Computed values

With DFT (r2SCAN), we obtain for a (100)-oriented surface of cubic yttrium dodecaboride (YB12) [No. 225] an E_surf of 2.7 J m⁻².